Calculated properties

crystal, system, method, remark, result
OH-terminated amorphous HfO₂ (6.7 OH nm⁻²), "reaction MoO2Cl2 → MoO2Cl* + Cl* at a full inhibitor layer of butylphosphonic acid (bound by BuPO3H2 + OH* → PC4H10O3* + H2O; 3.3 per nm²), 1.19 nm² supercell, gas pressure 10 Pa", transition-state theory on optB88-vdW//r²SCAN+rVV10, not checked against measurements; an unconfirmed saddle; one patch of a glass that a learned potential made; with estimated vibrations, log10[k(400 °C)/s⁻¹] for the adsorbed precursor state reacting 7.3
low-density amorphous structure of InGaZnO₄ at 5.53 grams per cubic centimetre, "Zn atom (bonded to 4 O; 3.86 Å from the defect) at an O vacancy holding two H (charge +2; as one H on metal and a hydroxyl; the missing O was bonded to 4 In; nearest metals In at 2.3 Å, In at 2.3 Å, In at 2.3 Å, In at 2.6 Å and Ga at 3.6 Å)", DFT-r2SCAN, "not checked against measurements; a learned potential made the glass; without the cell's charged background, about 0.2 eV higher per unit of positive charge; with the core hole its sign may differ", "initial-state contribution to the Zn 1s binding energy shift from the average over Zn atoms in the defect-free film -0.05 eV; Zn 1s binding energy shift without final-state effects, relative to the same atom in the absence of the defect 0.03 eV"